Calculated properties

Task: estimate the r2SCAN+rVV10 result for the ligand transfer F* + SiCl2(CH3)2 → Cl* + SiFCl(CH3)2, which hands Cl to a top Li atom (originally bonded to 5 F) on LiF(100) (1.18 nm^2 surface supercell) (remark: not checked against measurements; the product has a lower form).
Answer: energy of the separated products relative to the separated reactants 1.51 eV and reaction energy of the product desorption step 1.12 eV

Task: estimate the rev-vdW-DF2 result for Al–N(CH3)2 bond cleavage in Al(N(CH3)2)(Cp)* to give Al(Cp)* and N(CH3)2* on the Al/Ru-terminated (110) surface of RuAl (remark: this method puts whole depositions too far uphill; an adsorbate's ring lies on the surface, and has nearly left its metal).
Answer: reaction energy relative to isolated adsorbed species, without coadsorbate interactions 0.60 eV

Q: What does rev-vdW-DF2//r2SCAN+rVV10 give for the reaction NMe2* → NMe* + CH3* (ligand's decomposition on a metal; following HNMe2 → NMe2* + H) on clean Cu(111) (periodic surface cell, 0.88 nm²) (remark: not checked against measurements)?
A: The Δ_rE is 0.46 eV and the best-site reaction energy to the product, among the sites sampled is 0.42 eV.

Q: What does RPBE//rev-vdW-DF2 give for NHN* → NH* + N* on Pt(111) (remark: not checked against measurements)?
A: The reaction energy relative to isolated adsorbed species, without coadsorbate interactions is -0.38 eV.

Task: estimate the ωB97M-V//r2SCAN+rVV10 result for the reaction F* + H* → HF(g) (recombinative desorption) at the two atoms of one dimer (C-F and C-H) on diamond(001) (2×1), H-covered apart from the site (periodic surface cell, 1.01 nm²) (remark: not checked against measurements).
Answer: reaction energy to the separated products 3.23 eV, E_rxn, adsorbed final state, no desorption 2.85 eV and E_des (product) 0.38 eV

Task: estimate the optB88-vdW//rev-vdW-DF2 result for the reaction HCOOH* → HCOO* + H* on Mo(110) precovered with 2.9 (CH3)3CN per nm² (1.75 nm² cell) (remark: not checked against measurements).
Answer: reaction energy relative to isolated adsorbed species, without coadsorbate interactions -1.45 eV

Task: estimate the RPBE//rev-vdW-DF2 result for the reaction TaF* → Ta* + F* on Al-terminated Al3Ta(110) precovered with 9.3 C per nm² (1.4 nm² cell) (remark: this method puts whole depositions too far uphill; the surface itself rearranges; the layer rearranges into a lower form than its reference; an adsorbed state may be short-lived; the layer has a lower arrangement that the search missed; the search may have missed a lower arrangement of the layer; may include a further rebuilding of the surface).
Answer: reaction energy relative to isolated adsorbed species, without coadsorbate interactions -0.66 eV

Task: estimate the optB88-vdW//rev-vdW-DF2 result for SiF2I2* scission to SiF2I* + I* on Si-terminated ZrSi2 (021) (axis convention c < a < b) (remark: not checked against measurements).
Answer: reaction energy relative to isolated adsorbed species, without coadsorbate interactions -1.66 eV

Task: estimate the RPBE//rev-vdW-DF2 result for acetylacetonate (acac*) → CH3CCHC(CH3)O* + O* over Al-terminated NiAl(100) (acac: acetylacetonate) (remark: not checked against measurements).
Answer: reaction energy relative to isolated adsorbed species, without coadsorbate interactions -1.25 eV

Task: estimate the rev-vdW-DF2 result for WCl6* → WCl5* + Cl* on tetragonal WSi2(112), Si-terminated, 4.8 CH3 nm⁻² precoverage (cell cross-section 1.24 nm^2) (remark: this method puts whole depositions too far uphill; includes a transfer of charge that depends on the cell, and is probably overstated; an adsorbed state may be short-lived).
Answer: reaction energy relative to isolated adsorbed species, without coadsorbate interactions 0.29 eV

Task: estimate the HSE06-D3(BJ)//r2SCAN+rVV10 result for the ligand transfer F* + SiBr(CH3)3 → Br* + SiF(CH3)3, which hands Br to a top Ga atom (originally bonded to 3 F and 2 O) on fluorinated beta-Ga2O3(010), 11.6 F/nm² (1.37 nm^2 surface supercell) (remark: not checked against measurements; the ligand ends on another atom; the surface is metastable, as it has a lower form).
Answer: energy of the separated products relative to the separated reactants -0.93 eV and reaction energy of the product desorption step 0.52 eV

Q: What does RPBE//rev-vdW-DF2 give for the surface reaction NH3(ads) + F(ads) → NH2(ads) + HF(ads) on Ir(100) (remark: not checked against measurements)?
A: The reaction energy relative to isolated adsorbed species, without coadsorbate interactions is -0.03 eV.

Task: estimate the RPBE//rev-vdW-DF2 result for the reaction Me-amd* → CH3NC(CH2)NCH3* + H* on Al/Cu-terminated θ-CuAl2(101) (Me-amd: N,N'-dimethylacetamidinate) (remark: not checked against measurements).
Answer: reaction energy relative to isolated adsorbed species, without coadsorbate interactions 0.84 eV

Task: estimate the RPBE//rev-vdW-DF2 result for CHCHCHCHC* → CHCCHCHC* + H* on Al/Cu-terminated η2-CuAl(001) (axes b < c < a) (remark: not checked against measurements).
Answer: reaction energy relative to isolated adsorbed species, without coadsorbate interactions 0.52 eV

Q: What does RPBE//r2SCAN+rVV10 give for the reaction Al(CH3)3(g) → Al(CH3)2* + CH3* (dissociative adsorption; the two halves go to the two atoms of one dimer) at whichever two nearby dimer atoms give the lowest path (bare Ge and bare Ge) on clean Ge(001)-2×1 (2.56 nm² cell) (remark: not checked against measurements)?
A: The energy of the product relative to the separated reactants is -0.76 eV.

Q: What does r2SCAN on r2SCAN+rVV10 geometries give for the reaction Si-N + HCl → Si-Cl + H-N of one molecule with one Si-N bond in non-crystalline Si2N2O (for a single 1.73 Å bond selected for its low transition-state energy, attacked Si coordinated by 1 O and 3 N, leaving N by 3 Si at 93° and 156° to that bond) (remark: the same calculation in r2SCAN+rVV10 missed its lab check on reaction energies; a learned potential made the glass; the attacked bond doesn't fully break)?
A: The reaction energy relative to the gas-phase molecule and the pristine glass (negative = exothermic) is 0.35 eV.

Q: What does r2SCAN+rVV10//rev-vdW-DF2 give for the dissociation of HfF4* into HfF3* and F* on the Si-terminated HfSi(210) surface (lattice parameters b < c < a) (remark: this method puts whole depositions too far uphill)?
A: The reaction energy relative to isolated adsorbed species, without coadsorbate interactions is 0.54 eV.

Q: What does RPBE//rev-vdW-DF2 give for the reaction cyclo[C(CH2)CHCHCHCH]* → cyclo[C(CH)CHCHCHCH]* + H* on Hf/N-terminated HfN(100) (remark: not checked against measurements)?
A: The reaction energy relative to isolated adsorbed species, without coadsorbate interactions is 0.79 eV.

Task: estimate the r2SCAN+rVV10 result for the reaction Ti-O + HBr → Ti-Br + H-O of one molecule with one Ti-O bond in non-crystalline TiO2 (attack on Ti bonded to 6 O, cleaving one typical 1.77 Å bond to O that bridges 2 Ti at 155°) (remark: this method missed its lab check on reaction energies; a learned potential made the glass; other bonds change too; the search is unsure in glasses with a metal; the molecule splits at another bond first; the attacked bond doesn't fully break).
Answer: reaction energy relative to the gas-phase molecule and the pristine glass (negative = exothermic) 1.75 eV

Q: What does r2SCAN+rVV10 give for the reaction Si-O + HBr → Si-Br + H-O of one molecule with one Si-O bond in fluorosilicate glass (SiOF) with 7% F (modelled as Si36F8O68) (lowest found in a search over such bonds) (remark: this method missed its lab check on reaction energies; the glass is a bond-switching model)?
A: The reaction energy relative to the gas-phase molecule and the pristine glass (negative = exothermic) is -0.20 eV.

Task: estimate the r2SCAN+rVV10//rev-vdW-DF2 result for the CH2CH(CH2)NC(CH2)NC(CH2)CH2* → CH2C(CH2)NC(CH2)N* + CH2CHCH2* step on the Ni/Si-terminated NiSi(010) slab (bulk axes ordered b < a < c) (remark: not checked against measurements; the surface itself rearranges).
Answer: reaction energy relative to isolated adsorbed species, without coadsorbate interactions 0.04 eV

Task: estimate the RPBE//rev-vdW-DF2 result for H2O* + Cl* → HCl* + OH* on Ru(0001) (5.9 Cl/nm² precoverage) (cell cross-section 1.02 nm^2) (remark: not checked against measurements).
Answer: reaction energy relative to isolated adsorbed species, without coadsorbate interactions 1.27 eV

Task: estimate the r2SCAN+rVV10//rev-vdW-DF2 result for the surface reaction CCCHO(ads) + O(ads) → CCCO(ads) + OH(ads) on Rh(100) (remark: not checked against measurements).
Answer: reaction energy relative to isolated adsorbed species, without coadsorbate interactions 0.17 eV

Task: estimate the rev-vdW-DF2 result for the surface reaction CH3NC(CH3)NC(ads) + O(ads) → CH2NC(CH3)NC(ads) + OH(ads) on Co(0001) (remark: not checked against measurements).
Answer: reaction energy relative to isolated adsorbed species, without coadsorbate interactions 0.32 eV